First-principles data

crystal & symmetry & case & method & result \\
\hline
Cu & Fm-3m & Ag-O pair (Ag on Cu's site and interstitial O), 108-site supercell, 4.03 Å apart, sharing 1 host neighbour, O beside 6 Cu & r2SCAN & excess relaxation volume of the pair over the two separated defects combined -0.2 Å³; largest shift in position of any host atom 0.20 Å; q$_{Bader}$(Ag) -0.17 e; shortest Ag-Cu interatomic distance 2.54 Å; off-center displacement of Ag 0.03 Å; q$_{Bader}$(O) -1.14 e \\
Al & Fm-3m & Cu-Ti pair (Cu on Al's site and Ti on Al's site), 108-site supercell, 4.03 Å apart, on lattice sites 3.99 Å apart, sharing 4 host neighbours & r2SCAN & excess relaxation volume of the pair over the two separated defects combined 0.6 Å³; largest shift in position of any host atom 0.05 Å; q$_{Bader}$(Cu) -0.83 e; shortest Cu-Al interatomic distance 2.75 Å; off-center displacement of Cu 0.05 Å; q$_{Bader}$(Ti) 0.91 e \\